DFT results

## W2CrMoO12 [Amm2]
PET-MAD-S 1.6 (machine-learned potential) results
remark: doubtful: the cell and its end members may not have kept one structure
E_mix (ref. WMoO6 and WCrO6, both Pmm2): 14.79 meV per atom